a-SiO2 (4.1 OH/nm²), C atom (bonded to H, C and N; one of 2 alike) of intact adsorbed 1,3-dimethylimidazol-2-ylidene, 0.69 nm⁻² coverage
functional: r²SCAN+rVV10
remark: one small patch, and a learned potential made the glass; the surface is metastable, as it has a lower form; at best metastable, as a reacted form is lower
C–H bond length: 1.08 Å
r(C-C): 1.35 Å
C–N bond length: 1.38 Å
height relative to the topmost heavy atom of the surface before adsorption: 2.3 Å

ZnMe2 adsorbed on amorphous InGaZnO4 with 6.9 OH per nm², molecularly adsorbed at 0.86 per nm²
functional: ωB97M-V//r²SCAN+rVV10
remark: not checked against measurements; one small patch, and a learned potential made the glass; the surface is metastable, as it has a lower form
E_ads (negative for stable adsorption): -0.95 eV

MoCl5 adsorbed on bare monoclinic HfO2(-111), coverage 0.76 per nm², intact
functional: r²SCAN+rVV10
remark: not checked against measurements; at best metastable, as a reacted form is lower in r2SCAN+rVV10
E_ads (negative for stable adsorption): -3.59 eV